1. a-SiO$_2$ (4.1 OH/nm²), F atom (bonded to Si of the surface) of reacted F2 (split into F (on Si) and FHO (with OH from the slab, with no bond to the surface)), coverage 0.69 per nm²: PBEsol ΔSCF on r2SCAN+rVV10 geometries (remark: its lab check passed, but had no case like this; one small patch, and a learned potential made the glass; the surface is metastable, as it has a lower form; other products may be lower) core-level F 1s binding energy (from the vacuum level of the adsorbate-free surface, calibrated to one measured line) 692.38 eV